Calculated properties

1. V₅B₂Si in I4/mcm, no. 140: DFT (LDA) density of electronic states g(E) within roughly 0.4 eV on either side of the Fermi level 0.491 states/eV per atom
2. VFeNiSi in I-4m2, no. 119, at a pressure of 8 GPa: DFT-PBE density of electronic states g(E) within roughly 0.4 eV on either side of the Fermi level 0.996 states/eV per atom, maximum atom-resolved spin moment 1.034 μ_B
3. Hf₂ZrNbO₈ in Pmm2, no. 25, under uniaxial strain of +1.2% in the [001] direction: DFT-PBEsol (remark: doubtful) density of electronic states g(E) within roughly 0.4 eV on either side of the Fermi level 0.258 states/eV per atom
4. ordered W₀.₅Mo₀.₅O₂ in P2/c, no. 13, in the WTiO₄ lattice: DFT-PBEsol density of electronic states g(E) within roughly 0.4 eV on either side of the Fermi level 0.386 states/eV per atom
5. GaB₅P₃As₃ in P3m1, no. 156, uniaxial ε_[0001] = +1.5%, ε⊥ = 0: AM05 density of electronic states g(E) within roughly 0.4 eV on either side of the Fermi level 0.169 states/eV per atom
6. NbW2MoS8 in Pmm2: DFT-PBE density of electronic states g(E) within roughly 0.4 eV on either side of the Fermi level 0.236 states/eV per atom
7. Nb₄AlTe₈ in F-43m, no. 216, (111) biaxial strain, ε = +1.5%: optB88-vdW density of electronic states g(E) within roughly 0.4 eV on either side of the Fermi level 0.579 states/eV per atom, ΔE vs. the undeformed cell 1.389 meV atom⁻¹, mean biaxial stress (tension positive) 1.160 GPa
8. WMo₆C₇ in Cm, no. 8, (100) biaxial strain, ε = +1%: revPBE density of electronic states g(E) within roughly 0.4 eV on either side of the Fermi level 0.227 states/eV per atom